Within r2SCAN+rVV10, the (100) surface of Fr4RbBr5 in Immm (10.2 Å film) is found to have a conduction band minimum below the vacuum level of 1.4 eV. The (11-20) face of rhombohedral magnesium cadmium sulfide (MgCdS$_{2}$) in R3m (4.1 Å thick film) was studied in HISS, where its conduction band minimum below the vacuum level equals 3.2 eV. the orthorhombic lead sesquioxide (0 0 1) surface in Pnma (11.7 Å thick film) was studied in WC (remark: doubtful: the cells may differ in a second way, such as a distortion that only some of them made, so their differences needn't come from the stated change), where its conduction band minimum below the vacuum level equals 3.9 eV. The (11-20) face of rhombohedral gallium aluminum phosphide (GaAlP$_{2}$) in R-3m (7.7 Å thick film) was studied in GGA-PBEsol, where its conduction band minimum below the vacuum level equals 4.4 eV.